{"compound": "HfZrO4", "space_group": "No. 7", "system": "Ti-Y pair (Ti_Hf–Y_Zr), polar orthorhombic phase, Hf and Zr in alternate (001) planes, charge 0, spin 1/2, about C1 symmetry, nucleus: Ti with 7 O at 1.93 to 2.29 Å, part of the defect, 2.03 Å from the atom with the most spin", "method": "PBEsol on HSE06 geometries", "remark": "transition-metal guests' couplings missed their lab check; a lower, rearranged state exists; the orbital term is left out, and may be large", "A_dip(⁴⁷Ti) (A∥ = A_iso + 2A_dip) [MHz]": -0.11}
{"compound": "MgO", "system": "Al-Ti pair (Al_Mg–Ti_Mg), charge 0, spin 3/2, about C2v symmetry, nucleus: Ti with 6 O at 2.23 to 2.24 Å, part of the defect and with the most spin", "method": "PBEsol on HSE06 geometries", "remark": "transition-metal guests' couplings missed their lab check; not a gapped ground state in this method; the orbital term is left out, and may be large", "A_dip(⁴⁷Ti) (A∥ = A_iso + 2A_dip) [MHz]": -0.81}
{"compound": "wurtzite AlN", "space_group": "P63mc", "system": "Ti on Al's site next to interstitial H, charge -2, spin 1, about Cs symmetry, nucleus: Ti with 1 H at 1.76 Å and 4 N at 2.11 to 2.19 Å, part of the defect and with the most spin", "method": "r2SCAN on HSE06 geometries", "remark": "transition-metal guests' couplings missed their lab check; the orbital term is left out, and may be large; in a test radical the isotropic part was over 25% off the all-electron value", "A_dip(⁴⁷Ti) (A∥ = A_iso + 2A_dip) [MHz]": -1.39}
{"compound": "rutile TiO2", "space_group": "No. 136", "system": "Mg-vacancy pair (Mg_Ti–V_O), charge -1, spin 1/2, about C1 symmetry, nucleus: Ti with 6 O at 1.97 to 2.05 Å, with the most spin", "method": "DFT-HSE06", "remark": "hardly checked against measurements for such a metal; the orbital term is left out, and may be large", "A_dip(⁴⁷Ti) (A∥ = A_iso + 2A_dip) [MHz]": 14.0}